DFT results

formula, space group, case, theory, result
RuZn₃, -, "(100)-cut slab, about 7 Å thick, with silver in place of the outermost zinc", PBEsol, total magnetic moment per atom 0.15 μB/atom
RbLiSe, "P4/nmm, tetragonal", "(100) facet, film 20.5 angstroms in thickness", vdW-DF-C09, electron affinity 1.51 eV
La₂Ru₃CoGa₄, "P-4m2, tetragonal", "neutral ruthenium-site vacancy (site 1 of 3), simulation box of 30 atoms", r2SCAN, average outward displacement of the defect's nearest neighbors -0.267 angstrom; max. displacement of host atoms 0.284 angstrom
Zr₂Ge, -, "(101)-cut slab, about 10 Å thick, with iron in place of the outermost germanium", PBEsol, WF 3.74 eV
Rb₂TeO₂F₄, -, "(110)-cut slab, ~10 Å thick ({10-10} of the parent hexagonal lattice), outermost Rb replaced by K", TASK, electron affinity 1.76 eV
SrMg₂AuGa, "I4mm, tetragonal", "(100) facet, film 4.4 angstroms in thickness", HSEsol, WF 2.94 eV
PtCuZn₃Sn₂, "P6₃/mmc, hexagonal", -, HSE06, density of states within about 0.4 eV of the Fermi energy 0.215 states/eV per atom
Mg₄Pt₅Al, "P4/mmm, tetragonal", "neutral platinum on the magnesium site (site 1 of 2), simulation box of 40 atoms", HSE06, density of states within about 0.4 eV of the Fermi energy 0.237 states/eV per atom